Calculated properties

Be₂Pd [Fd3̄m, No. 227] was studied in DFT (r2SCAN), where its formation energy from the elements equals -0.4 eV/atom. Al₂CaSi₂ [P3̄m1, No. 164] was studied in DFT (r2SCAN), where its formation energy from the elements equals -0.4 eV/atom.